DFT results

Calculations on tetragonal ErCoIn₅ [P4/mmm] with r2SCAN meta-GGA yield a density of 8.75 g/cm³, an energy above competing phases of 1 meV/atom and a states at Fermi level of 0.32 per eV per atom.
Calculations on tetragonal RbCuMnSe₂ [I-4m2] with r2SCAN meta-GGA yield a density of 5.00 g/cm³, an energy above competing phases of -17 meV/atom and a cohesive energy of 3.55 eV/atom.
When Ca3GaAs3 (Pnma) is measured, the density is 4.02 g/cm³ (orthorhombic, calculated from X-ray cell). With r2SCAN+rVV10, we obtain for orthorhombic Ca₃GaAs₃ [Pnma] a density of 4.06 g/cm³, an energy above competing phases of -21 meV/atom and a cohesive energy of 3.90 eV/atom.
With r2SCAN meta-GGA, we obtain for trigonal LiAsTeO₆ [P312] a density of 5.04 g/cm³, an energy above competing phases of -5 meV/atom and a cohesive energy of 4.01 eV/atom.
With HSE06 hybrid DFT, we obtain for triclinic Ti₁₅VO₂₄ [P1] a density of 4.50 g/cm³ and an energy above competing phases of 23 meV/atom.
With r2SCAN meta-GGA, we obtain for orthorhombic Ti₄N [Cmmm] a density of 4.68 g/cm³, an energy above competing phases of 32 meV/atom, a cohesive energy of 5.55 eV/atom and a states at Fermi level of 0.51 per eV per atom.
As measured, MnFe2O4 (Fd-3m) has a density of 5.03 g/cm³ (spinel). With r2SCAN+U, we obtain for jacobsite (MnFe₂O₄) a density of 4.93 g/cm³ and an energy above competing phases of -39 meV/atom.
Experiment gives NbSe2 (P63/mmc) a density of 6480 kg/m³. Calculations on 2H-NbSe₂ with r2SCAN+rVV10 yield a density of 6.14 g/cm³, an energy above competing phases of -46 meV/atom, a cohesive energy of 5.07 eV/atom and a states at Fermi level of 0.28 per eV per atom.